{"formula": "HfS3(001)/SrBiO3(10-1)", "xc": "r2SCAN+rVV10 with HSE06 band edges", "valence offset (film less substrate) [eV]": -0.520, "conduction offset (film less substrate) [eV]": 0.328}
{"formula": "Ba4As2O(001)/NaYS2(10-14)", "xc": "r2SCAN+rVV10 with HSE06 band edges", "valence offset (film less substrate) [eV]": 1.77, "conduction offset (film less substrate) [eV]": -0.278}
{"formula": "MgS(100)/tetragonal ZrO2(101), lattice match 4", "xc": "r2SCAN+rVV10 with HSE06 band edges", "valence offset (film less substrate) [eV]": 2.06, "conduction offset (film less substrate) [eV]": 0.202}
{"formula": "ZrS2(0001)/AgSbF6(110)", "xc": "r2SCAN+rVV10 with HSE06 band edges", "valence offset (film less substrate) [eV]": 1.97, "conduction offset (film less substrate) [eV]": 0.307}
{"formula": "Xe(111)/BaAgP(11-20), lattice match 3", "xc": "r2SCAN+rVV10 with HSE06 band edges", "valence offset (film less substrate) [eV]": -4.89, "conduction offset (film less substrate) [eV]": 1.35}
{"formula": "SiC2N4(110)/Li2S(110)", "xc": "r2SCAN+rVV10 with HSE06 band edges", "valence offset (film less substrate) [eV]": -0.928, "conduction offset (film less substrate) [eV]": 0.310}
{"formula": "InGaSb2(100) [zincblende (110)]/La2TiO5(001)", "xc": "r2SCAN+rVV10 with HSE06 band edges", "valence offset (film less substrate) [eV]": 3.01, "conduction offset (film less substrate) [eV]": -1.97}
{"formula": "ZrSe2(0001)/MgTe2(110)", "xc": "r2SCAN+rVV10 with HSE06 band edges", "valence offset (film less substrate) [eV]": -0.337, "conduction offset (film less substrate) [eV]": -1.23}
{"formula": "Bi4O7(010)/KHoS2(0001)", "xc": "r2SCAN+rVV10 with HSE06 band edges", "remark": "4f levels left out", "valence offset (film less substrate) [eV]": -0.329, "conduction offset (film less substrate) [eV]": -1.42}
{"formula": "Nb2O5(100)/cubic ZrO2(110)", "xc": "r2SCAN+rVV10 with HSE06 band edges", "valence offset (film less substrate) [eV]": 0.0397, "conduction offset (film less substrate) [eV]": -0.849}
{"formula": "Pm-3m PbTiO3(110) on R-3m TlBiS2(10-14), fit 2", "xc": "r2SCAN+rVV10 with HSE06 band edges", "valence offset (film less substrate) [eV]": -2.00, "conduction offset (film less substrate) [eV]": 0.309}
{"formula": "SnO(001)/BiGaO3(001)", "xc": "r2SCAN+rVV10 with HSE06 band edges", "valence offset (film less substrate) [eV]": 2.51, "conduction offset (film less substrate) [eV]": -0.192}